r2SCAN meta-GGA run on ZrGa2 [No. 65] finished: intrinsic resistivity at 300 K = 20.8 uOhm cm
r2SCAN meta-GGA run on TaNb12Al3(001) [No. 47] finished: surface formation energy = 2.35 J m-2
r²SCAN, for one domain at 0 K run on MgZn4O5 [No. 36] finished: magnitude of d_33 along [001] = 12.8 pC/N
r2SCAN meta-GGA run on ThBi [Pm-3m], (211) surface finished: surface formation energy = 0.71 J m-2
r2SCAN meta-GGA run on Sm2Ti2O7 [No. 227] finished: rigidity modulus = 107 GPa, E-modulus = 272 GPa
r2SCAN meta-GGA run on SrCe2N3 [P63/mmc], (10-14) surface finished: surface formation energy = 1.01 J m-2
r2SCAN meta-GGA run on α-Ga4GeO8(20-1) finished: VBM depth below vacuum = 8.18 eV
r2SCAN meta-GGA run on Cu2Al2Se3S(001) [No. 5] finished: surface formation energy = 0.51 J m-2
r²SCAN+rVV10 run on PbZrO4 [P-421m], (001) surface finished: surface formation energy = 1.35 J m-2
r2SCAN meta-GGA run on ZnInGeAs3 [I-42d], no spin finished: calculated band gap = 0.27 eV
Boltzmann equation in r²SCAN+rVV10 run on chalcopyrite AgGaSe2 [No. 122] finished: off-diagonal share of the lattice thermal conductivity at 300 K from r2SCAN Boltzmann transport = 20.03 %, max/min LTC anisotropy at 300 K (DFT-r2SCAN + BTE) = 1.14, lowest principal lattice thermal conductivity at 300 K from the phonon Boltzmann equation with r2SCAN force constants = 0.61 W/m·K, mean phonon Γ/ω at 300 K (r2SCAN BTE) = 5.53 %, r2SCAN BTE lattice thermal conductivity at 300 K, averaged over x, y and z = 0.67 W/m·K [expt.: thermal conductivity 0.011 W/(cm K) (chalcopyrite, single crystal)]
r²SCAN+rVV10 run on K2TlGdI6 [No. 146] (remark: without LO-TO splitting) finished: highest optical phonon frequency at Γ = 132 cm-1
r2SCAN meta-GGA run on WMo2 [No. 69] finished: volume = 15.7 Å³/atom
r2SCAN meta-GGA run on Nb2Te [P4/nmm] finished: volume = 22.2 Å³/atom
r2SCAN meta-GGA run on Y3Bi2Te [No. 71], wavelength: 1550, thickness: 10 finished: difference in reflectivity between polarization directions at a wavelength of 1550 nm = 1 points
r2SCAN meta-GGA run on YHf3Ir2 [Fmm2] finished: volume = 20.8 Å³/atom
HSE06 hybrid DFT run on SrCl4 [P-1] finished: calculated band gap = 4.03 eV
r2SCAN meta-GGA run on Sr6SnO8 [Fm-3m] finished: heat of formation = -2.79 eV/atom
r2SCAN meta-GGA run on Sr(NO3)2(221) [No. 205] finished: surface formation energy = 0.33 J m-2
perturbation theory (r²SCAN) run on Ag2CdSnTe4 [No. 82], temperature: 600, bands: hse06, carriers: electrons, doping: 19 finished: optical dielectric constant (AMSET input) = 11.2
HSE06 fit to orders run on MgFeCrO4 [No. 74], transition: either finished: paramagnetic Curie temperature θ_p by energy-mapping analysis with HSE06 = -126 K
Boltzmann equation in the hybrid HSE06 run on Y3GaTe2 [No. 71] finished: coherence (tunnelling) conductivity normalised to total κ_L at 300 K (HSE06 + BTE) = 2.14 %, average frequency-normalised phonon broadening at 300 K at the HSE06 level = 0.7 %
r2SCAN meta-GGA run on Zr2NbGe2 [No. 127] finished: bulk modulus B = 150 GPa
an optimally tuned hybrid (PBE-based) run on CaFe2O4-type SrY2O4 finished: optimally tuned short-range exact-exchange fraction = 26.8 %, quadratic spread of the Wannier function used to tune the functional = 1.24 Å²
r2SCAN meta-GGA run on CaGa2GeN4 [No. 121] finished: phononic thermal conductivity κ_ph parallel to the crystallographic a axis at 300 K from the BTE at the r2SCAN level = 27.58 W/m·K, κ_lat,b (300 K, BTE, r2SCAN) = 27.58 W/m·K, lattice thermal conductivity along the c axis at 300 K (BTE, r2SCAN) = 23.12 W/m·K, phonon mean free path at which the normalized cumulative κ_L reaches 0.5 (BTE with r2SCAN, T = 300 K) = 91.8 nm, isotope-pure κ_ph at T = 300 K, averaged over directions (BTE, r2SCAN) = 26.82 W/m·K, proportion of heat-carrying phonon scattering due to four-phonon interactions in an r2SCAN BTE calculation at 300 K = 4.2 %
Boltzmann equation in r²SCAN+rVV10, with Zn's mass set to 112.4 run on Mg4ZnSe5 [No. 160], temperature: 300, grain: 20, mass of: Zn, mass: 112.4 finished: share of κ_lat due to interband phonon tunnelling at 300 K (r2SCAN, Boltzmann equation, mass substitution on one element) = 1.06 %, four-phonon contribution to the total scattering rate of heat-carrying phonons at 300 K with one element's mass modified (BTE, r2SCAN) = 15.1 %, κ-weighted median phonon MFP at 300 K with mass substitution on one element (Boltzmann transport, r2SCAN meta-GGA) = 61.2 nm, κ_L along a at 300 K (BTE, r2SCAN, one element's mass modified) = 11.90 W/m·K, b-axis lattice thermal conductivity at 300 K (BTE, r2SCAN) with the atomic mass of one element changed = 11.90 W/m·K, lattice thermal conductivity along the c axis at 300 K (BTE, r2SCAN, one element's mass modified) = 6.31 W/m·K
r2SCAN meta-GGA run on Pd2Al13 [No. 2] finished: volume = 15.5 Å³/atom
r2SCAN meta-GGA run on face-centered cubic Co finished: minimum directional plasma frequency = 7.99 eV, maximum plasma frequency over all directions = 7.99 eV, ħω_p,a = 7.99 eV, b-axis plasma frequency = 7.99 eV, c-axis plasma frequency = 7.99 eV, r.m.s. velocity on the Fermi surface = 6.55 10⁵ m/s
Boltzmann equation in r²SCAN run on CdMn4Se8 [No. 216], temperature: 300 (remark: without scattering by electrons or spins; metallic, and in good metals electrons carry most of the heat; the lattice part leaves out scattering by electrons, so may be too high) finished: r2SCAN BTE lattice thermal conductivity at 300 K, averaged over x, y and z = 2.63 W/m·K, lowest principal lattice thermal conductivity at 300 K from the phonon Boltzmann equation with r2SCAN force constants = 2.63 W/m·K, max/min LTC anisotropy at 300 K (DFT-r2SCAN + BTE) = 1.00
r²SCAN, from the optical spectrum run on ZrTiCo [No. 74] finished: Drude plasma frequency = 3.21 eV
r²SCAN+rVV10 run on RbSc(SO4)2 [No. 164] finished: volume = 15.4 Å³/atom
strained cells' stresses (r²SCAN) run on In4AsP3 [No. 38] finished: P-wave modulus (AMSET input) = 109 GPa